Computed values

Q: What does SevenNet-0 (machine-learned potential) give for Mg3P2 (space group P-3m1)?
A: The ΔHf is -0.64 eV/atom.
Experimentally, Mg3P2 (Ia-3) has a formation enthalpy of -464.6 kJ/mol (298 K, relative to white phosphorus).

Q: What does GGA-PBEsol give for TaGaCaSrO6 (space group I-4)?
A: The ΔHf is -2.87 eV/atom.

Q: What does MACE-MPA-0 (machine-learned potential) give for Ti3HfSi3Ge (space group Pm)?
A: The ΔHf is -0.72 eV/atom.

Q: What does PBE+D3(BJ) give for ScB3N4 (space group Imm2)?
A: The ΔHf is -0.45 eV/atom.